First-principles data

| Crystal | Symmetry | Case | Functional | Remark | Result |
|---|---|---|---|---|---|
| IrPtCo₆Si₄ | Pm | - | DFT-r2SCAN | - | net magnetization 0.4 μ_B/atom |
| K₂AuAgO₄ | Pm | Hg replacing Ag (HgAg), substituted fraction x = 1/4 | BLYP+D3(BJ) | doubtful: it includes the strain energy of another functional's geometry | substitutional energy -0.2 eV |